Formula	System	Functional	Remark	Adiabatic electron affinity (the anion is in loosely held pieces) [eV]	Anion vertical detachment energy (the anion is in loosely held pieces) [eV]
gaseous C2H5Br	name: bromoethane	PBE0-D3(BJ)//ωB97X-D3(BJ)	not checked against measurements	0.52	3.44
gaseous Ni(CO)3(NH3)	name: amminetricarbonylnickel	r2SCAN-D4//ωB97X-D3(BJ)	not checked against measurements	0.91	1.65